Calculated properties

amorphous InGaZnO4 of low density (5.24 g/cm³), In atom (bonded to 5 O; 3.52 Å from the defect) at an O vacancy holding two H (charge +2; as one H on metal and a hydroxyl; the missing O was bonded to 2 Ga and 1 Zn; nearest metals Ga at 1.8 Å, Zn at 2.0 Å, Ga at 2.7 Å, Zn at 3.1 Å and Zn at 3.6 Å)
functional: r²SCAN
remark: such values missed their lab check, which had only other elements; a learned potential made the glass
QCC C_Q for In-115: 162 MHz
ηQ: 0.81